Simulation summary

Formula; Space group; Case; Method; Remark; Calculated VBM–CBM gap [eV]; lab value
GaHgIr2; Fm-3m; -; r2SCAN meta-GGA; -; 0.00; -
Pt2Pd2Si; Cmmm; -; DFT (PBEsol); -; 0.00; -
C5H8F4N2O; C2/c; -; HSE06 hybrid DFT; -; 6.40; -
PbIn2ZnAs4; I-42m; -; r2SCAN meta-GGA; -; 0.00; -
LaKSe2; R-3m; -; r2SCAN meta-GGA; -; 2.66; -
TaMo2TiSi4; Pmm2; (100) biaxial strain, ε = -1.2%; DFT (PBEsol); -; 0.00; -
Cu4AuRh; Pmmm; (001) biaxial strain, ε = -3%; r2SCAN meta-GGA; -; 0.00; -
NaCl-type HgO; -; initially in the B1 phase; MS-PBEl; -; 0.00; HgO (Pnma): band gap 2.19 eV (photoconductivity)
NiPtCoSi3; Pmm2; -; optB88-vdW; -; 0.00; -
Hg2CdS2Se; Cmc21; external pressure of 3 GPa; GAM; -; 0.22; -
HfGd3O; P-4m2; -; r2SCAN meta-GGA; -; 0.00; -
NiSc5Mg4; P4/mmm; +2% uniaxial deformation along [001], cell otherwise fixed; DFT-LDA; -; 0.00; -
Al3Ga4As7; R3; -; vdW-DF-C09; doubtful: the result may owe much to the strain of another method's geometry; 1.12; -
Si4CSn2Ge; P1; -; HSE06 hybrid DFT; -; 0.00; -
ZrPt2S2Se4; P-3m1; -; TPSS; -; 0.00; -
Ir2MgO6; P42/mnm; -; DFT (PBEsol); -; 0.00; -